InAl₄P₃As₂ (space group R3m) by PET-OMAD-S+D3(BJ) (machine-learned potential) => bulk modulus B0 78 GPa
Gd3Pd5RhIn3 (space group Imm2) by PET-OMat-S (machine-learned potential) => bulk modulus B0 98 GPa
Co₃PdGeSi₃ (space group R3) by PBEsol => bulk modulus B0 204 GPa
SrBaNI (space group P6̄m2) by PBEsol => bulk modulus B0 43 GPa